According to r2SCAN meta-GGA, the (110) facet of magnesium monoxide (top layer half a layer of MgO, then MgO, from the bulk band edges) has an electron affinity χ of -0.1 eV. As measured, MgO (Fm-3m) has an electron affinity of 1 eV.

At the HSE06 hybrid DFT level, the (21$\bar{3}$0) facet of AlCa$_3$Na$_3$P$_4$ (P6$_3$mc) (top layer Na (out of NaCa), then Ca, Na (out of NaAlP), P, P, Ca, Na, P, AlP (out of NaAlP), Ca (out of NaCa) and NaCa, from the bulk band edges) shows an electron affinity χ of 0.9 eV.